| Compound | Space group | System | Theory | Remark | Result |
|---|---|---|---|---|---|
| SrLuCuSe3 | Cmcm | Y substituting for Lu, 1 in 6 | optB88-vdW | - | calculated largest Eg near the Fermi energy 1.171 eV; calculated energy separation between the highest filled and lowest empty states 1.171 eV |
| Mg2Pt3Al (010) surface | No. 65 | 18.5 Å film | r²SCAN | - | E_surf 1.7 J/m² |
| Sc4FeRh3 | I4/mmm | (100) surface, 8.9 Å film | HSE06 | - | electronic DOS in a window of about ±0.2 eV centered on the Fermi energy 0.455 states/eV per atom; spin polarization near the Fermi level -7.65 %; highest spin magnetic moment among all atomic sites 2.738 μB |
| Ruddlesden-Popper Sr2TiO4 (100) surface | No. 139 | 9.7 Å film | r²SCAN | - | calculated minimum direct energy gap 2.542 eV |
| CoS | No. 164 | Bi at the Co position (Bi_Co), 1 in 18 | BLYP | - | electronic DOS in a window of about ±0.4 eV centered on the Fermi energy 1.020 states/eV per atom; spin polarization near the Fermi level -13.59 %; total spin moment per cell 11.13 μB; highest spin magnetic moment among all atomic sites 1.393 μB |
| Pt2Cu3Zn3 | No. 47 | - | r²SCAN | - | electronic DOS in a window of about ±0.4 eV centered on the Fermi energy 0.280 states/eV per atom |
| TiWRu3Co3 | P-4m2 | Zr substituting for Ti, 1 in 4 | r²SCAN | - | electronic DOS in a window of about ±0.4 eV centered on the Fermi energy 1.035 states/eV per atom |
| Hf4O | No. 221 | Ti at the Hf position (Ti_Hf) (14-fold site), 1 in 32 | r²SCAN | - | a 4.482 angstrom; average distance from the dopant site to its 2 nearest neighbors 2.185 angstrom; ΔV/V (per-atom volumes) -0.684 % |
| Ge2Si2C (010) surface | No. 8 | 7.2 Å film | LDA | doubtful: it includes the strain energy of another functional's geometry | E_surf 1.4 J/m² |
| Ag3Br4Cl | No. 8 | - | PET-OMat-S (machine-learned potential) | - | incompressibility 11 GPa |
| ZrNiB4 (010) surface | No. 65 | 9.1 Å film | r²SCAN | - | E_surf 2.7 J/m² |
| Sc2Cu3Ga | No. 166 | Si at the Ga position (Si_Ga), 1 in 4 | LDA | doubtful: it includes the strain energy of another functional's geometry | energy of substitution -0.4 eV |
| Li2ZnSiS2Te2 | C2 | - | GGA-PBEsol | - | static relative permittivity 9 |
| NaNiO6I | No. 149 | neutral O vacancy defect (v_O), 27-atom cell | PBEsol+DMFT | - | maximum long-time d-shell magnetic moment in the paramagnetic phase 0.126 μB; maximum short-time (τ = 0) d-shell moment 1.229 μB |
| Mg2Ga9Al | No. 123 | Zn at the Ga position (Zn_Ga) (site 1 of 4), 1 in 18 | LDA | doubtful: it includes the strain energy of another functional's geometry | energy of substitution 0.0 eV |
| Nb4W2Mo3 | No. 164 | Sc at the Nb position (Sc_Nb) (14-fold site), 1 in 16 | GGA-PBEsol | - | energy of substitution 1.0 eV |